{"formula": "SnInI₃ (110)", "sg": "No. 12", "case": "thickness t = 17.2 Å", "xc": "DFT-HSE06", "calculated band gap [eV]": 2.31}
{"formula": "VP₄ (001)", "sg": "No. 12", "case": "thickness t = 19.5 Å", "xc": "DFT (LDA)", "density of electronic states g(E) within roughly 0.2 eV on either side of the Fermi level [states/eV per atom]": 0.380}
{"formula": "Na₂KP", "sg": "No. 59", "case": "neutral fluorine interstitial (Fᵢ), periodic cell with 32 atoms", "xc": "DFT-r2SCAN", "largest displacement magnitude among host-lattice atoms [Å]": 0.542}
{"formula": "Ba7GaBi2O2", "sg": "I4/mmm", "case": "(001) surface, 14.4 Å film", "xc": "DFT-PBEsol", "density of electronic states g(E) within roughly 0.2 eV on either side of the Fermi level [states/eV per atom]": 0.605}
{"formula": "InZnRhIr", "sg": "No. 215", "xc": "DFT-r2SCAN", "atomic volume [Å^3/atom]": 15.0}
{"formula": "ordered Ge₀.₈₇₅Si₀.₁₂₅", "sg": "No. 11", "xc": "DFT-r2SCAN", "a [Å]": 9.504, "unit-cell parameter b [Å]": 3.976, "unit-cell parameter c [Å]": 9.504}
{"formula": "Sc2InS", "sg": "R-3m", "xc": "MACE-MPA-0 (machine-learned potential)", "shear modulus (VRH average) [GPa]": 42.49, "Hill-averaged Young's modulus [GPa]": 107.5, "second-order elastic constant C11 [GPa]": 127.0, "second-order elastic constant C12 [GPa]": 42.13, "second-order elastic constant C13 [GPa]": 52.75, "second-order elastic constant C33 [GPa]": 137.8}
{"formula": "MgFr₂SeS", "sg": "No. 46", "xc": "DFT-HSE06", "mass per unit volume [g/cm^3]": 5.178, "average nearest-neighbor distance [Å]": 2.984, "a [Å]": 6.720, "unit-cell parameter b [Å]": 7.682, "unit-cell parameter c [Å]": 14.45, "average distance from S to its 2 nearest neighbors [Å]": 2.476}